DFT results

Calculations on LaCuRhGe2 (I-4m2) with PET-OMAD-S (machine-learned potential) yield a V/N of 18.0 Å³/atom. Calculations on CsK2Au2(100) surface (Cmc21, No. 36) (5.1 Å film) with PET-MAD-S 1.6 (machine-learned potential) yield a surface energy per unit area of 0.18 J/m². Calculations on the (001) surface of Mg6Pt5Ag (P2/m) (13.7 Å film) with BLYP yield a N(E) within ~0.2 eV of EF of 0.285 states/eV per atom. Calculations on a neutral vacancy on the Ga sublattice in In5GaP5As (P3m1, No. 156) (48-atom cell, from the pure elements) with DFT (r2SCAN) yield a defect formation enthalpy ΔHf of 4.23 eV. With PET-OMat-S (machine-learned potential), we obtain for InSn5 (Cmmm, No. 65) (remark: doubtful: it relaxed to a cell whose proportions differ from the given one's by over 8%; without LO-TO splitting) a highest-frequency Γ mode without LO–TO splitting of 91 cm⁻¹. With DFT (r2SCAN), we obtain for a neutral C interstitial in ZrPd2P2 (P-3m1) (30-atom cell) a maximum host-atom displacement of 0.283 angstrom. Calculations on the (10-10) surface of PbSe (P63/mmc) (7.3 Å film) with hybrid DFT (HSE06) yield a calculated Eg of 1.07 eV. Experimentally, bulk PbSe (NaCl type, Fm-3m) has a band gap of 0.26 eV (at L). Calculations on Sr2Au3Al6 (P-62m, No. 189) with DFT (PBEsol) yield a N(E) within ~0.4 eV of EF of 0.430 states/eV per atom, an isotropic shear modulus μ (Hill approximation) of 27.86 GPa, an E_Hill of 74.28 GPa, a second-order elastic constant C11 of 110.5 GPa, a second-order elastic constant C12 of 58.74 GPa and a second-order elastic constant C13 of 58.78 GPa. With rMS-RPBEl, we obtain for a Cd dopant on a Sb site in BaAuSbSe3 (P21/m, No. 11) (1 in 4) a N(E) within ~0.4 eV of EF of 0.108 states/eV per atom. With r2SCAN+rVV10, we obtain for a Bi dopant on a Te site in K2HgTe2 (Ibam, No. 72) (1 in 12) (remark: doubtful: it includes the strain energy of another functional's geometry) a substitution energy of 1.79 eV. Calculations on a Ga dopant on a Sn site in HfSnO4 (P-421m, No. 113) (1 in 4) with DFT (PBEsol) (remark: doubtful) yield a total magnetic moment per cell of 0.163 μ_B and a maximum site-projected spin moment of 0.020 μ_B. With WC, we obtain for CaHfN2 (R-3m, No. 166) a calculated min. direct gap of 1.188 eV.